[r2SCAN] Mg₆ZnGa (Fmmm): electronic DOS in a window of about ±0.4 eV centered on the Fermi energy = 0.360 states/eV per atom
[r²SCAN+SOC] YIr₂ (P6₃/mmc): electronic DOS in a window of about ±0.4 eV centered on the Fermi energy = 0.600 states/eV per atom
[r2SCAN] wolframite-type ferrous molybdate (P2/c): electronic DOS in a window of about ±0.4 eV centered on the Fermi energy = 0.423 states/eV per atom, spin polarisation in the vicinity of the Fermi level = -99.62 %, maximum local spin moment = 3.748 μ_B
[HSE06] ScAgGa (P6̄m2), Pd atom occupying an Ag lattice site, 8.33% Pd: electronic DOS in a window of about ±0.4 eV centered on the Fermi energy = 0.429 states/eV per atom